DFT results

## Li3Co5O10 (space group #12)
r2SCAN+U results
net magnetic moment μ: 0.00 Bohr magnetons per atom

## austenitic Ni2FeGa
r2SCAN results
net magnetic moment μ: 0.94 Bohr magnetons per atom
lab value: Ni2FeGa (orthorhombic martensite): saturation moment per atom 0.792 μB (5 K)